Calculated properties

hybrid DFT (HSE06) gives the (11-20) surface of Ta4Mo3 (R3m) (11.3 Å film) a calculated band gap of 0.0 eV.